Computed values

| compound | symmetry | system | method | remark | result |
|---|---|---|---|---|---|
| yttrium aluminum nitride YAl4N5 | R-3m | C dopant on a N site (C_N) (site 1 of 3), 20% C doping | rSCAN | doubtful | net spin magnetisation per cell 0.234 μB; largest on-site spin moment 0.167 μB |
| In2PAs | R3m | neutral As on the In site (As_In) (next to 4 As), 32-atom supercell, referenced to the pure elements | DFT-PBEsol | - | energy of formation 1.6 eV |